monoclinic HfO2(001) between TiN(111) electrodes, added N atom (bonded to 3 Ti at 2.11 to 2.34 Å and 2 Hf at 2.14 to 2.17 Å; 1.4 Å outside the electrode's outer plane) at interstitial N (1.4 Å outside the electrode's outer plane) in a stack
functional: LAK ΔSCF on r2SCAN geometries
remark: atoms' shifts narrowly missed their lab check; one small model of the interface
Fermi-level-referenced N 1s binding energy (calibrated with one measured line): 397.26 eV
ΔBE of N 1s (reference: mean line inside the electrode, defect absent): 0.26 eV

amorphous gallium-zinc oxide (1:5 Ga:Zn), O atom (bonded to 4 Zn; 2.97 Å from the defect) (the lower in coupling of 2 such) at an O vacancy with one H 2.3 Å away (charge -1; as H on metal; the missing O was bonded to 1 Ga and 3 Zn; the metals nearest to the vacant site are Zn at 1.3 Å, Ga at 1.5 Å, Zn at 2.0 Å, Zn at 2.4 Å and Zn at 3.5 Å)
functional: DFT (r2SCAN)
remark: such values missed their lab check; a learned potential made the glass; metals trap two of the electrons, and in HSE06 such forms are almost never as stable as charge +1
¹⁷O quadrupolar coupling constant C_Q: -1.26 MHz
asymmetry η$_Q$ of the quadrupole coupling tensor: 0.17

Os (P6$_3$/mmc, hexagonal), unsupported 1.08-nm-thick nanosheet with (0001) faces, made, thickness: 5 atomic layers, adsorbate: N (ordered, top side only), coverage: 7.7 atoms/nm²
functional: PBEsol on rescaled r2SCAN geometries
remark: not checked against measurements
surface binding energy per adsorbed N atom with respect to ½ N$_2$ (negative if favourable, not ZPE-corrected): -0.96 eV

dissociation of adsorbed HfHF into adsorbed HfF and H on the Hf/N-terminated HfN(100) surface
functional: RPBE//rev-vdW-DF2
E$_{TS}$ − E$_{IS}$, with the adsorbed reactant as initial state: 1.33 eV

loss of H⁺ from [Au(C$_3$H$_4$N$_2$)(H$_2$O)]⁺ to give [Au(C$_3$H$_4$N$_2$)(OH)] in water, ligand, in any protonation state: pyrazole
functional: PBE0-D3(BJ)/SMD//B3LYP-D4 with 12 explicit outer waters
remark: the same calculation in ωB97M-V/SMD missed its lab check; the method's mean absolute error on like measurements is 2.2 log units
acid ionization constant (pK_a) at 25 °C: 5.2

Ge, O–S defect pair (O$_\text{i}$–S$_\text{Ge}$), at the measured lattice, charge +1, spin 1/2, about C1 symmetry, nucleus: S with 3 Ge at 2.34 to 2.47 Å, part of the defect, 2.88 Å from the atom with the most spin
functional: r2SCAN on HSE06 geometries
remark: the isotropic part lacks core polarization
A$_{iso}$(³³S): 169 MHz
dipolar part T of the ³³S hyperfine tensor (A∥ = A$_{iso}$ + 2T): 4.19 MHz

freestanding ZrO$_2$ membrane with (111) faces and 6 cation layers, derived from the monoclinic P21/c polymorph, bare surfaces, 1 La_Zr paired with 1 H_i per 49 Å² of cell area, dopants in the cation layer just below the surface
functional: LDA on r2SCAN+rVV10 geometries
remark: the same calculation in r2SCAN+rVV10 missed its lab check
energy of segregation from the slab's innermost layers (negative when energetically favourable): -0.748 eV per La

N_O defect near the interface between amorphous HfO$_2$ and the amorphous InGaZn$_4$O$_7$ beneath it, interface 2, depth 2.9 Å into a-InGaZn$_4$O$_7$, CN(Ga) = 1, CN(Zn) = 3
functional: hybrid DFT (HSE06)
remark: one site in one model; the glass itself may hold the carrier; includes a wider rearrangement of the stack; not converged with the cell's size; its depth differs with its charge; this method missed its lab check
defect level (+4/+3) above E$_V$ of a-InGaZn$_4$O$_7$: 2.07 eV
(+4/+3) charge transition level below the CBM of amorphous InGaZn$_4$O$_7$: 0.40 eV
defect level (+4/+3) above E$_V$ of a-HfO$_2$: 2.10 eV
(+4/+3) charge transition level below the CBM of amorphous HfO$_2$: 3.46 eV
defect level (+3/-1) above E$_V$ of a-InGaZn$_4$O$_7$: 2.19 eV
(+3/-1) charge transition level below the CBM of amorphous InGaZn$_4$O$_7$: 0.28 eV

La-substituted polar orthorhombic HfO$_2$ with La on 6.25% of cation sites and 1.56% of the O sites vacant to compensate it, (001) film with ε$_{xx}$ = ε$_{yy}$ = 0% in the film plane, one Hf$_{30}$La$_2$O$_{63}$ SQS supercell, homogeneous reversal, former spacer layers carrying the polarization afterwards and former polar layers acting as spacers
functional: r2SCAN+rVV10
remark: this method missed its lab check; real films switch at far lower fields
intrinsic switching field from the maximum slope of the energy path, forward: 20.2 MV/cm
intrinsic coercive field from the maximum slope of the switching path, backward: 8.5 MV/cm

HfZrO4 (P21), Ta on Zr's site, an ordered alloy
functional: DD-RSH-CAM
distance between Ta and its nearest neighbor O in the -3 charge state: 2.02 Å
Δr(Ta) from the lattice site, q = -3: 0.76 Å

an extra W atom in amorphous HfO2, charge 0, mean over cells' lowest sites
functional: DFT (r2SCAN)
remark: this method missed its lab check; a learned potential made the glass
d$_{min}$(W–X), X = any neighbouring atom: 2.04 Å

amorphous gallium-zinc oxide (1:1 Ga:Zn), Zn atom (bonded to 4 O; 3.35 Å from the defect) at interstitial H (charge -1; as a hydroxyl; nearest metals Ga at 2.5 Å, Ga at 2.6 Å, Zn at 2.6 Å, Zn at 2.9 Å and Zn at 3.4 Å)
functional: HSE06 on r2SCAN geometries
remark: such values missed their lab check; a learned potential made the glass; metals trap two of the electrons; includes a lasting rearrangement of the glass
C_Q (e²qQ/h) of ⁶⁷Zn: -10.4 MHz